Computed values

YbZn2As2 (P-3m1); vdW-DF-cx (remark: doubtful); density of states within about 0.4 eV of the Fermi energy: 0.020 states/eV per atom
Sc2V2O7 (C2/m); r²SCAN; largest on-site spin moment: 0.834 Bohr magnetons
TiMnO4 (P21/c), neutral titanium-on-manganese antisite defect, 36-atom simulation cell; r²SCAN; average outward breathing displacement of the defect's nearest neighbours: 0.046 Å; largest host-atom relaxation distance: 0.050 Å
Ge10Si5C (Pm), neutral silicon-on-carbon antisite defect, 64-atom simulation cell; r²SCAN; density of states within about 0.4 eV of the Fermi energy: 0.060 states/eV per atom